DFT results

rev-vdW-DF2 run on pristine TiN(100), ordered monolayer of the phosphonic acid C11H25O4P (R-PO(OH)2 → RPO3H* + ½ H2, R = 11-hydroxyundecyl), 3.74 molecules per nm², 1 per cell (remark: this kind of calculation missed its lab check) finished: d_SAM (top uncoated-surface atom to top adsorbate atom, excl. H) = 12.6 angstrom
rev-vdW-DF2 run on pristine RuAl(110), ordered monolayer of the thiol C11H25NS (R-SH → RS* + ½ H2, R = 11-aminoundecyl), 5.32 molecules per nm², 2 per cell (remark: this kind of calculation missed its lab check; r2SCAN+rVV10's magnetism here may be an artefact) finished: d_SAM (top uncoated-surface atom to top adsorbate atom, excl. H) = 15.5 angstrom
rev-vdW-DF2 run on hydroxyl-terminated α-Al2O3(1-102) (4.1 terminal + 4.1 bridging OH per nm²), ordered monolayer of the silanetriol C12H28O3Si (O-H* + R-Si(OH)3 → O-Si(OH)2R* + H2O, R = dodecyl), 4.11 molecules per nm², 1 per cell (remark: this kind of calculation missed its lab check; the silanes aren't cross-linked; protons moved, so the layer isn't quite the equation's product) finished: d_SAM (top uncoated-surface atom to top adsorbate atom, excl. H) = 13.0 angstrom
rev-vdW-DF2 run on bare rutile SnO2(110), ordered monolayer of the carboxylic acid C8H8O2 (R-COOH → RCOO* + H*, R = benzyl, H* on a surface anion), 3.11 molecules per nm², 2 per cell (remark: this kind of calculation missed its lab check; sensitive to the slab's thickness) finished: d_SAM (top uncoated-surface atom to top adsorbate atom, excl. H) = 5.1 angstrom